First-principles data

With TASK on r2SCAN geometries, we obtain for heavily carbon-doped AlSb (F-43m, 1.1×10²¹ dopant atoms/cm³ on 6.25% of the aluminum sites) (neutral dopant repeated periodically, cell clamped at the dopant-free r2SCAN+rVV10 lattice, SO coupling ignored) (remark: not checked against measurements) an energy separation of the L valley from the lowest conduction band minimum in the undoped crystal of 0.373 eV, a doping-induced change in the conduction valley offset E$_L$ − E$_c$ of 0.041 eV, a position of the Γ conduction-band minimum relative to E$_c$ before doping of 0.956 eV and a doping-induced change in the conduction valley offset E$_Γ$ − E$_c$ of 0.144 eV.